Simulation summary

r²SCAN predicts that hexagonal Na₂MgSn (0001) [P6₃/mmc, #194] (Na-terminated, with MgSn beneath, from the bulk band edges) has an E_vac − E_CBM of 2.13 eV.
PBE0 gives the complex formed by a Sb atom occupying a Ge lattice site and a vacant O site in rutile GeO₂ [P4₂/mnm, #136] a (3+/+) thermodynamic transition level above the valence band edge of 1.61 eV.